Computed values

* cubic intermetallic DyCu4In [F-43m, no. 216]: r2SCAN meta-GGA C11 181 GPa, C12 85.9 GPa, C44 67.7 GPa
* tetragonal Ca2Pt7AlP3 (calcium platinum aluminum phosphide) [I-4m2, no. 119]: r2SCAN meta-GGA cell volume per atom 16.7 Å³ per atom
* monoclinic CrPO4·H2O [C2/c, no. 15]: HSE06 hybrid DFT theoretical min. direct gap 4.03 eV
* orthorhombic LaWMoSi2C [Pmmm, no. 47]: r2SCAN meta-GGA heat of formation -0.47 eV/atom
* monoclinic Ba6Si2I3Br [C2/m, no. 12]: r²SCAN+rVV10 zz component of the Si electric-field-gradient tensor in its principal axis system 0.73 ×10²¹ V/m², asymmetry parameter of the electric field gradient at Si 0.09, zz component of the Br electric-field-gradient tensor in its principal axis system -3.61 ×10²¹ V/m², asymmetry parameter of the electric field gradient at Br 0.19, absolute value of the nuclear quadrupole coupling constant of bromine 26.9 MHz, highest NQR transition frequency for Br 13.6 MHz
* V6CrPt [Amm2]: r2SCAN meta-GGA density of states at the Fermi level with spin-orbit coupling 0.71 per eV per atom, E_coh (SOC) 4.76 eV/atom
* Sc4Ru5Sn [P4/mmm]: r2SCAN meta-GGA wavelength of the dip in reflectivity 650 nm, reflectivity at the dip 33 %
* Ag3Au4Ge [I4/mmm]: r2SCAN meta-GGA volume-specific absorption cross-section σ_abs/V of a small sphere in H₂O (400–700 nm) 21 μm²/μm³, volume-specific absorption cross-section σ_abs/V of a small sphere in H₂O (700–1350 nm) 3.2 μm²/μm³